When Re on Si's site in 3C-SiC (F-43m) is calculated with HSE06, the nearest-neighbor Re-C distance (charge state +2) is 1.93 Å, the Δr(Re) from the lattice site, q = +2 is 0.00 Å, the nearest-neighbor Re-C distance (charge state 0) is 1.97 Å and the Δr(Re) from the lattice site, q = 0 is 0.08 Å.